First-principles data

RPBE on rescaled PBEsol geometries predicts that the Fe impurity on the (111) surface of Pt (#225) (Fe substituting for a mid-terrace surface Pt atom on unreconstructed vicinal (332), close-packed B-type steps (triangular microfacet), terrace width 12.8 Å, one Fe per 8.3 Å of step) has a μ(Fe) of 3.3 μ_B. PBEsol on r2SCAN geometries gives an interstitial Fe atom in NbSi2 (niobium silicide) (#180) a μ(Fe) of 0 μ_B. RPBE on r2SCAN geometries predicts that Fe migration by the vacancy mechanism in TiSi2 (Cmcm) (on Ti's site, paired with a vacancy of Ti, axes a < c < b) has a Fe magnetic moment at the saddle point of 0.42 μ_B. RPBE on r2SCAN geometries predicts that Fe on a lattice site in Ta (#229) has a μ(Fe) of 0.65 μ_B.